Simulation summary

Calculations on perfect face-centred cubic Au (smallest cell, too small to slip, elongated along the normal to (111) at 0 K without lateral cell relaxation or shear, tensile stress counted positive) with RPBE yield a normal stress (at 15.75% strain) of 9.9 GPa, a normal stress (at 16.5% strain) of 9.8 GPa, a normal stress (at 18% strain) of 9.6 GPa, a normal stress (at 21% strain) of 8.8 GPa and a normal stress (at 24% strain) of 7.1 GPa.

With RPBE, we obtain for the Σ43 (335)[1-10] symmetric tilt grain boundary in fcc Cu (0 K tensile test normal to the GB at fixed cross section, bicrystal model with 44 sites, 2.5 Å smallest width and 12 Å GB spacing, plane waves up to 450 eV, elongation relative to the clean bicrystal, tension positive) (remark: the cell's two boundaries interact) a normal stress (at 0% strain) of -0.4 GPa, a normal stress (at 3% strain) of 3.9 GPa, a normal stress (at 6% strain) of 7.0 GPa, a normal stress (at 9% strain) of 9.5 GPa, a normal stress (at 12% strain) of 11.5 GPa and a normal stress (at 15% strain) of 13.1 GPa.

Calculations on the (103)[010] symmetric tilt grain boundary in C11b MoSi2 (0 K tensile test normal to the GB at fixed cross section, bicrystal model with 36 sites, 3.2 Å smallest width and 12 Å GB spacing, plane waves up to 450 eV, elongation relative to the clean bicrystal, tension positive) with PBEsol (remark: not fully relaxed) yield a normal stress (at 15% strain) of 21.3 GPa.

Calculations on a perfect crystal of hcp Ru (smallest cell, too small to slip, elongated along the normal to (21-30) at 0 K without lateral cell relaxation or shear, tensile stress counted positive) with RPBE yield a normal stress (at 18% strain) of 40.2 GPa, a normal stress (at 19.5% strain) of 40.2 GPa, a normal stress (at 20.25% strain) of 40.1 GPa, a normal stress (at 21% strain) of 39.9 GPa, a normal stress (at 24% strain) of 38.7 GPa and a normal stress (at 27% strain) of 37.3 GPa.

With PBEsol, we obtain for bcc Mo (perfect crystal) (smallest cell, too small to slip, elongated along the normal to (332) at 0 K without lateral cell relaxation or shear, tensile stress counted positive) a normal stress (at 18% strain) of 39.7 GPa, a normal stress (at 21% strain) of 42.2 GPa, a normal stress (at 24% strain) of 44.1 GPa, a normal stress (at 27% strain) of 45.5 GPa, a normal stress (at 30% strain) of 46.3 GPa and a normal stress (at 33% strain) of 46.5 GPa.

With r2SCAN, we obtain for Pb substituting for Al at the Σ7 (321)[-111] symmetric tilt grain boundary in fcc Al (areal density of 1 Pb per 0.30 nm² of interface, extension normal to the interface at 0 K, in-plane cell vectors frozen, 52-site bicrystal, minimum width 4.9 Å, interfaces 14 Å apart, strain relative to the Pb-free bicrystal length, tensile stress positive) (remark: a rearranged structure's, as it has already given way in part) a normal stress (at 9% strain) of 3.1 GPa, a normal stress (at 12% strain) of 5.1 GPa, a normal stress (at 15% strain) of 6.3 GPa, a normal stress (at 15.75% strain) of 4.6 GPa, a normal stress (at 16.5% strain) of 4.8 GPa and a normal stress (at 18% strain) of 5.1 GPa.

With RPBE, we obtain for the Σ3 (111)[1-10] symmetric tilt grain boundary in fluorite NiSi2 (pulled along its normal at 0 K with the lateral lattice held, 30-site bicrystal 3.8 Å across at its narrowest with boundaries 16 Å apart, 450 eV cutoff, strain counted from the clean bicrystal's length, tension positive) (remark: not fully relaxed) a normal stress (at 9% strain) of 6.0 GPa.